Calculated properties

When interstitial H in amorphous Sn-Zn oxide (Sn:Zn = 1:2) is calculated with HSE06 (relaxed in HSE06) (remark: a learned potential made the glass; not checked against measurements; the RPA puts such levels lower in energy; some of its traps are shallow in r2SCAN, and may ionise in a larger cell), the σ over samples of E(+1/-1), each charge state at its most stable site is 0.20 eV.
When the reaction N2H4(g) → N2H3* + H* (dissociative adsorption; N2H3 goes to the In adatom and H to the N rest atom) at an adatom and the nearest rest atom (bare In and bare N) on clean InN(000-1)-2×2 with In adatoms (1.30 nm² cell) is calculated with r2SCAN+rVV10 (remark: this method missed its lab check on barriers), the activation energy from the adsorbed state is 0.28 eV, the apparent barrier referenced to separated reactants is -1.24 eV and the barrier for the reverse reaction is 1.26 eV.
When the (N_O + Ta_Zr) complex in m-ZrO₂ (charge -1, spin 1/2, on the O site with 4 Zr at a mean 2.21 Å, about C1 symmetry, nucleus: O with 2 Zr at 2.07 to 2.14 Å and 1 Ta at 2.10 Å, 2.1 Å from the atom with the most spin) is calculated with hybrid DFT (HSE06), the smallest-magnitude principal value of the ¹⁷O hyperfine tensor is -0.05 MHz, the ¹⁷O A-tensor eigenvalue of intermediate magnitude is 3.53 MHz, the ¹⁷O principal hyperfine coupling constant (largest in magnitude) is 5.35 MHz and the core-polarization contribution to the ¹⁷O isotropic hyperfine coupling constant is -0.35 MHz.
When gaseous NH2Cl (name: chloroamine) is calculated with binary-encounter-Bethe (BEB) theory on G0W0 levels//ωB97X-D3(BJ) (remark: not checked against measurements), the electron energy at the ionization cross section maximum is 74 eV.
We ran hybrid DFT (HSE06) on the (Sn_Ga + Zn_Ga) complex in monoclinic Ga₂O₃ (in its lowest form at each charge) (remark: not checked against measurements) and found that its defect relaxation volume for q = 0 is 9.8 Å3, its formation energy sensitivity to equibiaxial tensile strain in the (001) plane for the defect with charge 0, ∂E_form/∂ε is -160 meV/% and its strain derivative of the defect formation energy under uniaxial tension along [100], charge state 0 is -34 meV/%.
We ran r2SCAN-D4//rev-vdW-DF2 on solid Re(C5H4NO)(CO)4 (C5H4NO has SMILES [O-]C=C1C=CC=N1) (molecular crystal, space group P21/c, 4 formula units per primitive cell) (remark: the same calculation in rev-vdW-DF2 missed its lab check on differences between like compounds; melting and decomposition are ignored; this method overstates metal-organics' vapor pressures, on average over tenfold; a free molecule wasn't fully relaxed) and found that its vapour pressure at 0 °C expressed as log₁₀(p/Pa) is -0.4, its vapour pressure at 25 °C expressed as log₁₀(p/Pa) is 1.0, its vapour pressure at 50 °C expressed as log₁₀(p/Pa) is 2.2, its vapour pressure at 100 °C expressed as log₁₀(p/Pa) is 4.0 and its temperature at which the vapour pressure of the solid reaches 1 Torr is 323 K.
When an O atom (bonded to 2 Al at 1.70 to 1.72 Å with an angle of 132°; 2.9 Å from the defect's centre; 4.7 Å into the amorphous Al2O3 from the interface) at an O vacancy (charge +2; 1.9 Å into the amorphous Al2O3 from the interface) in a stack of amorphous-Al₂O₃/bixbyite-In₂O₃(001) stack is calculated with HSE06 ΔSCF (remark: atoms' shifts narrowly missed their lab check; one small model of the interface; includes a wider rearrangement of the stack), the O 1s core-level shift (CLS) referenced to the same atom in the defect-free cell is -1.37 eV.
We ran LAK on r2SCAN geometries on an In atom (bonded to 6 O; 3.85 Å from the defect) at an O vacancy holding one H (charge -1; as H on metal; the missing O was bonded to 1 In, 1 Ga and 1 Zn; nearest metals In at 1.9 Å, Ga at 2.0 Å, Zn at 2.4 Å, In at 2.5 Å and Ga at 3.0 Å) in amorphous In-Ga-Zn oxide (In:Ga:Zn = 3:2:1) (remark: such values missed their lab check, which had only other elements; a learned potential made the glass; it may ionize in a larger cell; metals trap two of the electrons, and in HSE06 such forms are almost never as stable as charge +1; includes a lasting rearrangement of the glass) and found that its indium-115 quadrupolar coupling C_Q is -215 MHz.
We ran r2SCAN with half a core hole on the mean spectrum of 8 random O atoms in amorphous In-Ga-Zn oxide (In:Ga:Zn = 1:3:2) (defect-free, quenched sample 8, 1 eV broadening, energy scale calibrated to ZnO's measured peak) (remark: not checked against measurements; a learned potential made the glass) and found that its X-ray absorption cross section at the single peak of the oxygen K edge is 1.10 Mb.
When polar orthorhombic (Pca21) HfO2 with N on 3.12% of the anion sites and compensating vacancies on 1.56% of the O sites ((001) film at 0% biaxial strain, Hf32O61N2 cell, uniform polarization reversal through the tetragonal structure) is calculated with HSE06 on r2SCAN+rVV10 geometries, the theoretical Eg (at the transition state) is 5.07 eV.
We ran harmonic transition-state theory on optB88-vdW//rev-vdW-DF2 on the reaction Cu(P(CH3)3)(acac)* → Cu(P(CH3)3)* + acac* on Al-terminated θ-CuAl2(001) precovered with 15.9 Al per nm² (1.83 nm² cell, acac: acetylacetonate) (remark: the same calculation in rev-vdW-DF2 missed its lab check on clean surfaces' barriers; the saddle has no imaginary mode on a rigid slab; may be too fast, as any rise to the separated fragments isn't counted) and found that its log10 of the reaction probability per gas-surface collision at 300 °C is 0.0.
When the non-polar Pbcn phase of Hf₀.₅Zr₀.₅O₂ with 6.25% of the cations replaced by Sn (clamped to the polar phase's (111) plane at +2% biaxial strain, in its own lowest orientation, one quasi-random Hf15Zr15Sn2O64 cell) is calculated with DFT (PBEsol) (remark: not checked against measurements), the pseudocubic short-axis length is 5.016 Å, the length of the middle pseudocubic axis is 5.182 Å and the largest pseudocubic lattice parameter is 5.533 Å.
When diffusion of subsurface H toward the Rh(100) surface (the most weakly bound atom of an adsorbed layer of 10.4 H atoms/nm² (6 per cell), with the others left on the surface, from its most stable site 2.15 to 4.3 Å deep to that up to 2.15 Å deep) is calculated with BEEF-vdW on rescaled rev-vdW-DF2 geometries (remark: not checked against measurements; the saddle leads to a state with another adatom moved), the overall barrier height excluding zero-point energy is 0.40 eV.
When the reaction O(surface) + Br2(g) → 2 Br(surface) + 1/2 O2(g) on initially bare WO₃(001) (monoclinic phase), 2.8 O/nm² exchanged, 2 Br in for every O out (1.08 nm² cell) is calculated with rev-vdW-DF2//r2SCAN+rVV10 (remark: not checked against measurements), the ΔEr averaged over coverage from 0 to this value is 0.90 eV.
We ran hybrid DFT (HSE06) on hydrogen interstitial close to the amorphous La₂O₃/amorphous SiO₂ interface (4.0 Å into the amorphous La2O3 from interface 1, bonded to 1 La + 1 O at charge +1, bonded to 3 La at charge -1, Fermi level at the VBM of amorphous La2O3, against H2 molecules) (remark: one site in one model; includes a wider rearrangement of the stack; not checked against measurements) and found that its E^f (q = -1) is 3.37 eV.
When Mg/Ta-codoped HfO₂ in the antipolar Pbca phase, 3.12 cation% Mg and 6.25 cation% Ta (stress-free, one quasi-random Hf29Ta2MgO64 cell) is calculated with DFT (r2SCAN) (remark: not checked against measurements), the energy relative to the polar orthorhombic Pca2_1 phase is -14.8 meV per formula unit.
When a Cl atom (bonded to Ir of the surface; one of 4 alike) of intact adsorbed SnCl4 on pristine iridium (111) substrate (coverage 0.98 per nm²) is calculated with r2SCAN on r2SCAN+rVV10 geometries (remark: partly dissociated, with a bond stretched by over 18%; at best metastable, as a reacted form is lower), the Cl Bader charge (ground state) is -0.47 e, the Bader charge on core-ionised Cl, counting the hole's positive charge is 0.01 e and the increase in the adsorbate's Bader electron population with the core hole (an overestimate of the charge transfer) is 0.65.
We ran r2SCAN on HSE06 geometries on B on C's site next to Mg on C's site in C (Fd-3m) (charge +1, spin 1, about C3v symmetry, nucleus: C with 4 C at 1.50 to 1.56 Å, 1.5 Å from the atom with the most spin, mean of 6 alike) (remark: in a test radical the isotropic part was over 25% off the all-electron value) and found that its ¹³C isotropic hyperfine parameter a_iso is -5.06 MHz and its dipolar ¹³C hyperfine coupling constant T (A∥ = a_iso + 2T) is 1.57 MHz.
When an In atom (bonded to 5 O; 3.97 Å from the defect) at an O vacancy holding two H (charge +2; as one H on metal and a hydroxyl; the missing O was bonded to 2 In and 1 Ga; nearest metals Ga at 1.8 Å, In at 2.0 Å, In at 2.3 Å, In at 3.2 Å and In at 3.5 Å) in a-In–Ga–Zn–O with cation ratio In:Ga:Zn = 10:1:1 is calculated with LAK on r2SCAN geometries (remark: such values missed their lab check, which had only other elements; a learned potential made the glass; the sign means little, as η is near 1), the indium-115 quadrupolar coupling C_Q is 252 MHz.
We ran TASK on arsenic on the aluminum site near the interface of Al₂O₃ on cation-terminated In₀.₅Ga₀.₅As(001) (1.5 Å into the amorphous Al2O3 from interface 1, the upper cation-terminated (001) face of In0.5Ga0.5As against Al2O3, at a site bonded to 4 O) (remark: one site in one model; one charge is only metastable; includes a wider rearrangement of the stack; not converged with the cell's size; the same calculation in HSE06 missed its lab check) and found that its energy of the 0/-2 transition level relative to the valence-band edge of In₀.₅Ga₀.₅As is 1.55 eV and its energy of the -1/-2 transition level relative to the valence-band edge of In₀.₅Ga₀.₅As is 1.58 eV.
We ran r2SCAN+rVV10 on one H2O molecule in amorphous Nb2O5 (at one cell's lowest site, centred 2.34 Å from the nearest atom of the undisturbed glass, closest contact H to O 1.72 Å, at rest) (remark: a learned potential made the glass; for the intact gas, which may also react with the glass) and found that its atoms-in-molecules (AIM) net molecular charge is 0.03 e, its longest intramolecular bond length is 0.992 Å, its displacement of the most displaced atom of the amorphous host is 0.30 Å and its energy cost of deforming the glass is 0.44 eV.
When a Zn atom (bonded to 4 O and 1 H; to 4 O without the defect; 2.13 Å from the defect) at an O vacancy holding one H (charge +1; as H on metal; the missing O was bonded to 2 In and 2 Zn; nearest metals Zn at 2.0 Å, In at 2.1 Å, Zn at 2.1 Å, In at 2.5 Å and Zn at 2.9 Å) in amorphous oxide of In and Zn in the atomic ratio 1:2 is calculated with HSE06 on r2SCAN geometries (remark: such values missed their lab check; a learned potential made the glass), the C_Q (e²qQ/h) of ⁶⁷Zn is 31.4 MHz.
We ran ωB97M-V/SMD//B3LYP-D4 on the second intermediate in the aqueous cleavage of the Si-Si bond of SiH(OSiH3)2-SiH3 (a cluster model of silicon's native oxide) by F⁻ with NH4⁺ (3 further explicit waters, etchant at 1 mol/L, its parts already together, associative path; at this point: with the bond broken and a new group on the center) and found that its partial charge on the central Si from IAO population analysis is 1.73 e, its leaving-silicon IAO charge is -0.28 e and its Wiberg bond index of the newly formed Si–F bond is 0.62.
We ran DFT (r2SCAN) on a free-standing 3.1 nm thick (111) film of Cu (Fm-3m) (15 atomic layers, with 9 O atoms/nm² adsorbed in an ordered layer on the top face, 300 K, current along [10-1], by projection on atomic spheres) (remark: magnetic here, unlike the bulk, perhaps spuriously; functionals differ widely on its moments) and found that its G_ads/G_total (ballistic, adsorbed O) is 2.3 %, its fraction of the ballistic conductance carried by layer 1 from the top is 5.5 %, its fraction of the ballistic conductance carried by layer 2 from the top is 5.8 %, its fraction of the ballistic conductance carried by layer 3 from the top is 6.5 %, its fraction of the ballistic conductance carried by layer 4 from the top is 6.7 % and its fraction of the ballistic conductance carried by layer 5 from the top is 6.6 %.